DFT results

Ti substituting for Al at the Σ5 (210)[001] symmetric tilt grain boundary in L12 Al3Sc (most stable site, one solute atom per 1.12 nm²) was studied in r2SCAN, where its shortest Ti-Al distance from the solute equals 2.74 Å, its shortest Ti-Sc distance from the solute equals 2.93 Å, its Hirshfeld magnetic moment of the Ti solute equals 1.15 μB and its Voronoi volume of the Ti solute equals 17.0 Å³.
Ti at the Σ3 (112)[1-10] symmetric tilt grain boundary in fcc Al (most stable site, one solute atom per 0.78 nm²) was studied in r2SCAN (remark: may depend on the cell's size), where its shortest Ti-Al distance from the solute equals 2.73 Å, its Bader charge of the Ti solute equals 0.92 e and its Voronoi volume of the Ti solute equals 15.7 Å³.